Simulation summary

When the reaction N-H* + TiBr4 → N-TiBr3* + HBr on a-Si3N4 slab terminated by NH2 (4.3 nm⁻²) and NH (4.3 nm⁻²) (A = 1.16 nm², P = 10 Pa) is calculated with transition-state theory on HSE06-D3(BJ)//r2SCAN+rVV10 (remark: r2SCAN+rVV10 missed its lab check on sticking probabilities; includes a surface proton's move; its edge-sharing tetrahedra may be unusually reactive; one patch of a glass that a learned potential made; the adsorbed by-product has given its proton to another atom; the saddle may be that of another motion; the slab has a lower form), the common logarithm of the net per-site reaction rate in s⁻¹ at 150 °C, competition from other reactions ignored is -2.6, the common logarithm of the net per-site reaction rate in s⁻¹ at 250 °C, competition from other reactions ignored is 0.4, the common logarithm of the net per-site reaction rate in s⁻¹ at 350 °C, competition from other reactions ignored is 2.4 and the common logarithm of the net per-site reaction rate in s⁻¹ at 450 °C, competition from other reactions ignored is 3.6.

When Cl substituting for Al at the coincidence interface of NiAl(110) with bcc Ta(110) (0.70 nm² of interface per solute atom, supercell with 2:3 surface cells, rotation angle 0°, in-plane strains in Ta of 0.1% and 0.1%) is calculated with r2SCAN (remark: not checked against measurements; an idealized interface, with no sites tried inside the Ta; the conductor would break within itself first), the fracture-surface segregation energy of a substitutional solute relative to bulk NiAl, solute on the NiAl side (negative if bound) is -3.93 eV.

When an O atom (bonded to 2 In, 1 Ga and 1 Zn at 2.00 to 2.23 Å) in amorphous In-Ga-Zn-O (In:Ga:Zn = 4:2:3) (melt-quench model no. 2, without defects) is calculated with LAK on r2SCAN geometries (remark: such values missed their lab check; a learned potential made the glass; the sign means little, as η is near 1), the ¹⁷O quadrupole coupling constant (C_Q) is -2.06 MHz.

We ran r2SCAN-D4/SMD//B3LYP-D4 on the H2SO4-assisted Si(NH2)2F-NHSiH3 + H2O reaction (aqueous Si–N cleavage, silicon nitride cluster model) (microsolvated by 3 additional H2O, c(preassociated etchant) = 1 mol/L, competing associative path, not the lowest path found) (remark: this method missed its lab check; ωB97M-V's Si-N barriers are far below those from measured etch rates) and found that its largest free energy barrier at 25 °C measured from the reactants or any preceding minimum is 73.4 kJ mol⁻¹.

When the reaction RuCp2 → C10H9Ru* + H* (by C-H scission; RuCp2 = bis(cyclopentadienyl)ruthenium) at a full inhibitor layer of pyridine (bound by pyridine → C5H4N* + ½ H2; 4.7 per nm²), less one molecule per cell, on Cu(111) (clean surface) (A = 1.48 nm², P = 10 Pa) is calculated with transition-state theory on rev-vdW-DF2//r2SCAN+rVV10 (remark: not checked against measurements; assumes that the H is carried off; with estimated vibrations), the common logarithm of the net per-site reaction rate in s⁻¹ at 150 °C, competition from other reactions ignored is -16.3, the common logarithm of the net per-site reaction rate in s⁻¹ at 250 °C, competition from other reactions ignored is -13.1 and the common logarithm of the net per-site reaction rate in s⁻¹ at 350 °C, competition from other reactions ignored is -10.9.

We ran r2SCAN on the (43-74) twin boundary in WC-type TaN (remark: not checked against measurements; a lower structure may exist) and found that its specific grain boundary energy is 3.272 J/m² and its BFV (boundary free volume per unit area) is 0.53 angstrom.

We ran r2SCAN on polar o-ZrO2 with 3.12% of the cations replaced by Ni and 1.56% of the O sites left vacant as compensation (zero external stress, one Zr31NiO63 SQS supercell, one domain, index 1 for the long axis and 3 for the polar axis, pointing along P relative to fluorite) (remark: not checked against measurements) and found that its 33 component of the piezoelectric stress tensor e is -1.30 C m⁻², its 31 component of the piezoelectric stress tensor e is -1.72 C m⁻², its 32 component of the piezoelectric stress tensor e is -1.75 C m⁻², its 15 component of the piezoelectric stress tensor e is -0.27 C m⁻² and its 24 component of the piezoelectric stress tensor e is 0.70 C m⁻².

When surface-hydroxylated hexagonal La2O3(0001) with a rearranged, OH-bearing structure, after replacement of 0.8 × 10¹⁴ OH/cm² with F (lateral cell area of 1.20 nm²) is calculated with r2SCAN+rVV10, the mean net atomic charge (Bader) of added F with 3 La neighbours is -0.83 e and the average F–La bond length of added F bonded to 3 La is 2.503 angstrom.

When a freestanding 0.82 nm (111) film of CoSi2 in Fm-3m, No. 225 (8-layer slab, Si-terminated on both sides, outermost Si–Si interlayer spacing 1.53 Å before relaxation, transport along [10-1] at 300 K, projected onto atomic spheres) is calculated with r2SCAN, the relative contribution of atomic layer 1 from the top (silicon) to the ballistic conductance is 7.1 %, the relative contribution of atomic layer 2 from the top (silicon) to the ballistic conductance is 5.5 %, the relative contribution of atomic layer 3 from the top (cobalt) to the ballistic conductance is 34.7 % and the relative contribution of atomic layer 4 from the top (silicon) to the ballistic conductance is 2.7 %.

We ran PBEsol on wurtzite GaN co-doped with Ca (8.33% of cation sites) and Si (8.33% of cation sites) (stress-free, Ga40Ca4Si4N48 SQS supercell, one configuration) (remark: not checked against measurements) and found that its static relative permittivity ε_r normal to c at constant strain is 10.68 and its ε_∥(0) for E ∥ c at fixed strain is 11.70.

When a Cl atom (bonded to Hf) of intact adsorbed HfCl4 on bare Ru(0001) slab (surface coverage 0.99 nm⁻²) is calculated with PBEsol ΔSCF on r2SCAN+rVV10 geometries (remark: not checked against measurements), the Cl 2p3/2 binding energy shift relative to Cl bonded to Hf in gas-phase HfCl4 (work function of the adsorbate-free surface added) is -2.69 eV.

We ran PBE0-D3(BJ)//ωB97X-D3(BJ) on gas-phase CO⁺ formation via e⁻ + Mo(CO)2 → Mo(CO) + CO⁺ + 2e⁻ (remark: not checked against measurements; a ground state's spin is unsure) and found that its thermochemical onset at 0 K is 15.85 eV.

We ran transition-state theory on r2SCAN+rVV10 on the reaction Zn-O + H2O → Zn-OH + H-O of one molecule with one Zn-O bond in Zn2SiO4 in the amorphous state (one typical site with d(Zn–O) = 1.96 Å, CN(attacked Zn) = 4 O, CN(leaving O) = 1 Si + 2 Zn, angles at O = 113° and 121° to this bond) (remark: not checked against measurements; a learned potential made the glass; other bonds change too; may be several orders of magnitude too high; the search is unsure in glasses with a metal; no tunnelling or back reaction) and found that its log10(k/s⁻¹) at 25 °C, with the molecule already next to the bond is -4.2 and its log₁₀ of the pseudo-first-order rate constant per bond in s⁻¹, in equilibrium with gas at 1 bar and 25 °C is -7.3.

When the reaction NH2* + butanal → N=C4H8* + H2O on (3 NH2 + 1 NH3) per 4 top Al atoms on AlN(0001) (lateral cell area: 1.00 nm²) is calculated with ωB97M-V//r2SCAN+rVV10 (remark: r2SCAN+rVV10 missed its lab check on barriers; a higher saddle may lie on the way; a lower path may exist; a lower, reacted state exists; other bonds change too; the polar slab has an unscreened field), the activation energy from the adsorbed state is 2.25 eV.

When an O atom (bonded to 2 In, 1 Ga and 1 Zn; 2.76 Å from the defect) at an O vacancy holding one H (charge +1; as H on metal; the missing O was bonded to 3 In; nearest metals In at 2.1 Å, In at 2.1 Å, In at 2.6 Å, In at 3.3 Å and Zn at 3.5 Å) in amorphous In-Ga-Zn-O (In:Ga:Zn = 2:1:2) is calculated with r2SCAN (remark: such values missed their lab check; a learned potential made the glass; the sign means little, as η is near 1), the ¹⁷O quadrupole coupling constant (C_Q) is -3.38 MHz and the EFG tensor asymmetry is 0.97.

We ran r2SCAN+rVV10 on antipolar ZrO2 (orthorhombic, Pbca, No. 61) with cation-site occupancies of 12.5% Gd and 6.25% Ti and a compensating O-site vacancy fraction of 3.12% (stress-free, Zr26Gd4Ti2O62 SQS supercell, one configuration) (remark: not checked against measurements) and found that its shortest axis of the pseudocubic unit cell is 5.077 angstrom, its intermediate axis length of the pseudocubic unit cell is 5.136 angstrom and its longest edge of the pseudocubic cell is 5.272 angstrom.

When the monoanion [VO2(H3SiO4)(OH)]⁻ in water solution (tetrahedral, singlet, ligand bound by 1 O, protonated at O ×3; ligand, in any protonation state: silicate) is calculated with ωB97M-V/SMD//B3LYP-D4 with no outer waters, the intrinsic atomic orbital (IAO) charge of the V atom is 1.43 e, the sum of IAO partial charges over the atoms of the H3SiO4 ligand is -0.55 e, the IAO partial charge of the OH ligand is -0.44 e, the mean q_IAO per oxo ligand is -0.72 e and the most positive H atomic charge (IAO) is 0.424 e.

We ran RPBE//rev-vdW-DF2 on AlH(CH3)Br* decomposition to AlHBr* + CH3* on an Al-terminated γ-TiAl(110) slab (remark: this method puts whole depositions too far uphill) and found that its reaction energy with each species adsorbed separately is 0.29 eV.

We ran transition-state theory on optB88-vdW//r2SCAN+rVV10 on the reaction [C2H3O2]* + HfCp2Me2 → Me* + [C2H3O2]Hf(C5H5)2Me (HfCp2Me2 = bis(cyclopentadienyl)dimethylhafnium) at a full inhibitor layer of acetic acid (bound by AcOH + OH* → C2H3O2* + H2O; 3.4 per nm²), less one molecule per cell, on amorphous SiO2 with 4.1 OH/nm² (A = 1.45 nm², P = 10 Pa) (remark: not checked against measurements; from a constrained structure, not a true saddle; one patch of a glass that a learned potential made; the slab has a lower form; the true top may be higher; with estimated vibrations) and found that its log10 of the surface reaction rate constant relative to the adsorbed state, k in s⁻¹, T = 250 °C is -5.4.

When W_5 on bare Si(100)-p(2×2) with tilted (buckled) dimers (lowest in energy among the heaped or upright isomers) is calculated with r2SCAN+rVV10 (remark: an atom lies within the surface), the closest W···W contact within the cluster is 2.43 angstrom, the shortest distance to a surface Si atom is 2.47 angstrom, the cluster charge by Bader (QTAIM) partitioning is 1.22 e, the Σm_Hirshfeld over the cluster atoms (spin only) is 0.3 μ_B and the adhesion energy relative to the free cluster frozen in its supported geometry (positive = bound) is 14.25 eV.

When the reaction Si-H* + SiHCl3 → Si-Cl* + SiH2Cl2 on hydrogen-passivated Si0.5Ge0.5(100)-(2×1) surface with a single H on every dimer atom (lateral cell area: 1.22 nm²) is calculated with HSE06-D3(BJ)//r2SCAN+rVV10 (remark: not checked against measurements; one random arrangement of the alloy), the reaction energy to the adsorbed products, relative to the separated reactants is -0.41 eV, the reaction energy between isolated reactants and isolated products is -0.06 eV and the desorption energy of the gaseous by-product is 0.36 eV.

When a neutral C atom on Si's site in clean Si(001)-2×1, strained by +1.5% in its plane (2.44 nm² cell) is calculated with r2SCAN+rVV10 (remark: its k-points omit Γ, so the gap may be too wide), the highest occupied level of the slab (with C in the third atomic layer (between the dimer rows), relative to vacuum) is -5.20 eV, the lowest unoccupied level of the slab (with C in the third atomic layer (between the dimer rows), relative to vacuum) is -4.89 eV, the highest occupied level of the slab (with C in the third atomic layer (under a dimer row), relative to vacuum) is -5.24 eV and the lowest unoccupied level of the slab (with C in the third atomic layer (under a dimer row), relative to vacuum) is -4.87 eV.

When wurtzite AlN with Lu on 8.33% of the cation sites ((0001) film at -2% biaxial strain, one quasi-random Al44Lu4N48 cell) is calculated with PBEsol (remark: not checked against measurements), the unit-cell edge length a is 3.101 angstrom and the cell length c is 5.089 angstrom.

When the gas-phase reaction SeH(nPr) → SeH + nPr is calculated with a collision-limit estimate on ωB97M-V//PBE0-D3(BJ) (remark: not checked against measurements), the log10 of an upper bound on the high-pressure rate constant in s⁻¹ at 200 °C is -10.4, the log10 of an upper bound on the high-pressure rate constant in s⁻¹ at 300 °C is -5.5 and the log10 of an upper bound on the high-pressure rate constant in s⁻¹ at 400 °C is -2.0.

When a surface Rh atom (bonded to 9 Rh, and to S of the adsorbate; 0.1 Å above the adsorbate-free surface's top heavy atom) beside intact adsorbed COS on bare Rh(111) slab (surface coverage 1.01 nm⁻²) is calculated with r2SCAN+rVV10 (remark: at best metastable, as a reacted form is lower), the smallest bond length d(Rh–Rh) is 2.70 angstrom, the length of the longest rhodium–rhodium bond is 2.74 angstrom and the Rh–S bond length to the adsorbate is 2.31 angstrom.

When In on Ga's site in zinc-blende GaP in F-43m (neutral, 1e20 defects/cm³) is calculated with r2SCAN + T-matrix and Boltzmann transport (remark: this method missed its lab check), the phonon thermal conductivity degradation (T = 300 K) is 51 % and the defect-induced thermal resistivity at 300 K is 9.8 m K/kW.

When wurtzite AlN co-doped with Sr (4.17% of cation sites) and Zr (4.17% of cation sites) (zero external stress, random alloy modelled by one Al44Sr2Zr2N48 SQS, no domain walls) is calculated with HSE06 (remark: not checked against measurements), the C11 is 355 GPa, the C12 is 138 GPa, the C13 is 115 GPa, the C33 is 326 GPa and the C44 is 108 GPa.

We ran r2SCAN+rVV10//rev-vdW-DF2 on SiH2Cl2* dissociation to SiH2Cl* + Cl* on Si-terminated PtSi(011) (cell axes ordered b < a < c) (remark: the same calculation in rev-vdW-DF2 missed its lab check) and found that its intrinsic activation energy of the surface step, from the adsorbed reactant is 0.42 eV and its E_TS relative to the gas-phase reactant is 0.01 eV.

When Rh substituting for one Ni atom at a depth of 1.7 Å in Ni/Si-terminated NiSi(111) (indexed with b < a < c) is calculated with RPBE on rescaled rev-vdW-DF2 geometries (remark: the same calculation in rev-vdW-DF2 missed its lab check on pure metals), the substitution energy of Rh for Ni relative to solid Rh and ferromagnetic bulk Ni is -0.55 eV and the segregation energy ΔE_seg referenced to a like site 4.0 Å beneath the surface (negative values favour this site) is -0.02 eV.

We ran r2SCAN+rVV10 on the reaction Si-O + H2 → Si-H + H-O of one molecule with one Si-O bond in P2O5-SiO2 glass with an atomic ratio Si:P of 8:1 (model composition Si32P4O74) (single reaction site picked for a low TS: breaking bond 1.63 Å, first shell of attacked Si 4 O, first shell of leaving O 2 Si, angle at leaving atom 132°) (remark: not checked against measurements; the glass is a bond-switching model) and found that its reactant complex energy with respect to the isolated molecule and the empty glass is -0.15 eV.

We ran r2SCAN with HSE06 band edges on a H_i center in ZrO2 in Pca2_1, No. 29 (at the chemical-potential limit giving the lowest formation energy, Δμ(H) = -0.71 eV (elemental reference)) (remark: a lower state may be missing; not checked against measurements) and found that its formation energy E_f of the defect with charge +1 for a Fermi level at the top of the valence band is -1.92 eV, its formation energy E_f of the defect with charge -1 for a Fermi level at the top of the valence band is 5.82 eV and its defect formation energy at mid-gap is 0.83 eV.

When the isolated neutral Xe–Re diatomic system (most stable electronic state found, E = 0 for the dissociated atoms) is calculated with scalar-relativistic Hartree-Fock (remark: not checked against measurements), the interatomic potential at 0.9 Å is 520.0 eV, the interatomic potential at 1 Å is 336.5 eV and the interatomic potential at 1.1 Å is 222.0 eV.